| formula | symmetry | theory | result |
|---|---|---|---|
| Ca3Ag2Si4O14 | C2/c | HSE | calculated minimum direct band gap 2.52 eV; calculated SOC-corrected band gap 2.47 eV |
| Ti-Ru-Rh compound Ti5Ru4Rh | P4/mmm | r²SCAN | bulk modulus B 226 GPa |